Calculated properties

crystal, symmetry, system, theory, result
AgAlSnS4, P4322, -, r2SCAN, compression modulus 79 GPa
SrAg26F27, Fm-3m, -, r2SCAN, volume 15.1 Å^3/atom
(111)-oriented Au4In3Sb surface, Pmm2, -, the study of adsorption in BEEF-vdW (on RPBE's structures), standard deviation of the hydrogen adsorption energy over the BEEF-vdW ensemble 0.12 eV; σ(E_ads) of CO from the BEEF-vdW ensemble 0.21 eV; Bayesian error estimate (BEEF-vdW) for the difference in hydrogen and CO adsorption energies 0.29 eV
Ca3WO6, P21/c, -, r2SCAN+rVV10, net spin moment 0.00 μ_B/atom
MnSc2O4, Fd-3m, neutral O vacancy, r2SCAN+U, M_tot(with vacancy) − M_tot(pristine) 0.00 μ_B
Rb3BiBr6, Pnma, -, r2SCAN+rVV10, compression modulus 16 GPa
Hg2BeTe3, Cmc21, Ag on Hg's site, "the study of a defect (r2SCAN+rVV10, against HSE06's band edges)", "defect formation energy at mid-gap under the most favorable growth conditions -0.05 eV; defect formation energy E_f (most stable site, EF at mid-gap, growth conditions favoring the defect) -0.05 eV"
(302)-oriented SrPt2As2 surface, P21/c, -, r2SCAN+rVV10, surface energy σ 0.90 J m-2